{"formula": "Ni₉Rh₂Cr", "sg": "P4/mmm", "xc": "DFT-LDA", "remark": "doubtful", "mean atomic volume [Å3/atom]": 10.7}
{"formula": "MgZnSiAl2", "sg": "I4mm", "xc": "PET-OMAD-S (machine-learned potential)", "elastic modulus C44 [GPa]": 13.99, "isotropic Poisson ratio (VRH)": 0.378, "aggregate compressional wave velocity V_P [km/s]": 5.334, "S-wave velocity of the polycrystalline material [km/s]": 2.362, "θ_D^el [K]": 304.9}
{"formula": "Ni₃PdPt₂", "sg": "P3m1", "xc": "EAM (force field)", "frequency of the lowest Γ-point optical mode (negative values denote imaginary frequencies) [1/cm]": 46.04}
{"formula": "Pt₂TiTa", "sg": "P4/mmm", "xc": "PBEsol+DMFT", "computed energy band gap [eV]": 0.00}
{"formula": "RuCo2Ni2Si10", "sg": "R3m", "case": "at 12 GPa", "xc": "r2SCAN meta-GGA", "mean atomic volume [Å3/atom]": 12.4}
{"formula": "Cu₅In₄Co", "sg": "P3m1", "case": "using the CoAg₄Cu₅ cell parameters", "xc": "r2SCAN meta-GGA", "DOS within ~0.2 eV of E_F [states/eV per atom]": 0.399, "largest atomic spin magnetic moment [μ_B]": 1.653}
{"formula": "YMg₅", "sg": "P4/mmm", "xc": "vdW-DF-cx", "remark": "doubtful: it includes the strain energy of another functional's geometry", "ΔH_f [eV/atom]": -0.03}
{"formula": "NbMn₂NiO₆", "sg": "P1", "xc": "DFT (PBEsol)", "θ_D^el [K]": 481.3}
{"formula": "GaB₄AsSb₄", "sg": "Cm", "case": "(001) in-plane biaxial strain of -2.4%", "xc": "r2SCAN meta-GGA", "DOS within ~0.2 eV of E_F [states/eV per atom]": 0.046, "total energy per atom referenced to zero strain [meV atom⁻¹]": 15.06, "mean in-plane normal stress in the tension-positive convention [GPa]": -5.274}
{"formula": "CdSnSSe", "sg": "P2/m", "case": "(001) in-plane biaxial strain of -2.4%", "xc": "DFT-LDA", "total energy per atom referenced to zero strain [meV atom⁻¹]": 7.675, "mean in-plane normal stress in the tension-positive convention [GPa]": -2.335}
{"formula": "NbGeAs", "sg": "P4/nmm", "xc": "r2SCAN meta-GGA", "DOS within ~0.2 eV of E_F [states/eV per atom]": 0.289}
{"formula": "Sn₆AuCu", "sg": "R3̄", "xc": "DFT (PBEsol)", "mean atomic volume [Å3/atom]": 23.9}